{"compound": "MgAl₂Te₂S₂", "space_group": "#166", "system": "point defect Be(Al)", "method": "r2SCAN+rVV10, against HSE06's band edges", "acceptor ionization energy ΔEA from the valence band edge [eV]": 0.72, "deepest defect energy level (above the VBM or below the CBM, whichever is closer) [eV]": 0.72, "acceptor PL peak energy [eV]": 2.01, "classical capture barrier [eV]": 3.08}
{"compound": "(COS)(CO₂)₅", "space_group": "#7", "system": "point defect N(O)", "method": "r2SCAN+rVV10, against HSE06's band edges", "acceptor ionization energy ΔEA from the valence band edge [eV]": 4.07, "deepest defect energy level (above the VBM or below the CBM, whichever is closer) [eV]": 2.06, "acceptor PL peak energy [eV]": 1.60, "classical capture barrier [eV]": 1.38}